When a Ti atom (bonded to 5 N at 2.05 to 2.12 Å; 2.3 Å from the defect's centre; in the electrode's outer plane) at an O vacancy (2.2 Å into the monoclinic HfO2(010) from the electrode's outer plane) in a stack of monoclinic HfO2(010) between TiN(001) electrodes is calculated with r2SCAN ΔSCF (remark: atoms' shifts narrowly missed their lab check; one small model of the interface; the stack has a lower, rebuilt form), the core-level Ti 2p3/2 binding energy (from the Fermi level, calibrated to one measured line) is 455.11 eV and the core-level Ti 2p binding-energy shift (relative to the mean line inside the electrode without the defect) is 0.02 eV.
When a Ti atom (bonded to 3 O at 1.82 to 2.17 Å and 2 N at 2.09 to 2.21 Å; bonded to the added O; 1.0 Å outside the electrode's outer plane) at interstitial O (1.8 Å into the amorphous Ta2O5 from the electrode's outer plane) in a stack of amorphous Ta$_{2}$O$_{5}$ sandwiched between TiN(001) electrodes with 5.2 additional O atoms/nm² is calculated with PBEsol ΔSCF on r2SCAN geometries (remark: atoms' shifts narrowly missed their lab check; one small model of the interface; includes a wider rearrangement of the stack), the core-level Ti 2p3/2 binding energy (from the Fermi level, calibrated to one measured line) is 456.75 eV, the core-level Ti 2p binding-energy shift (relative to the mean line inside the electrode without the defect) is 1.25 eV, the initial-state part of the Ti 2p shift (relative to the mean line inside the electrode without the defect) is 1.31 eV and the final-state (screening) part of the Ti 2p shift (relative to the mean line inside the electrode without the defect) is -0.06 eV.
When a surface Ti atom (bonded to 4 O, and to 2 N of the adsorbate; 1.4 Å below the adsorbate-free surface's top heavy atom) beside the adsorbed product of the step OH* + N2H4 → NHNH2* + H2O on hydroxylated anatase TiO2(001), with 4.7 terminal OH per nm² (coverage 0.78 per nm²) is calculated with HSE06 ΔSCF on r2SCAN+rVV10 geometries (remark: the real surface's full reconstruction is left out; its calibration, in a metal, may not carry over; the product may have lower forms; less sure for a transition metal in a compound), the core-level Ti 2p3/2 binding energy (from the vacuum level of the adsorbate-free surface, calibrated to one measured line) is 462.90 eV.
We ran r2SCAN ΔSCF on r2SCAN+rVV10 geometries on a surface Ti atom (bonded to 5 N, and to P of the adsorbate; 0.1 Å below the adsorbate-free surface's top heavy atom) beside reacted PCl3 (split into Cl2P (on Ti) and Cl (on Ti)) on bare TiN(100) (coverage 0.86 per nm²) (remark: its lab check passed, but had no case like this; its calibration, in a metal, may not carry over; other products may be lower) and found that its core-level Ti 2p3/2 binding energy (from the Fermi level, calibrated to one measured line) is 454.78 eV.